ZnGa2S2TeSe (space group #1)
functional: LDA+U
average electron effective mass: 0.16 m_e

CdZnO2 (space group #115)
functional: B1WC
calculated largest energy gap near the Fermi level: 1.214 eV
calculated energy of the lowest unoccupied state relative to the highest occupied state: 1.214 eV

GeSc2Te4 (space group #119)
functional: SevenNet-l3i5 (machine-learned potential)
atomic volume: 29.4 A^3/atom

Zr8Cr3Pt (space group #21)
functional: GGA-PBEsol
atomic volume: 19.0 A^3/atom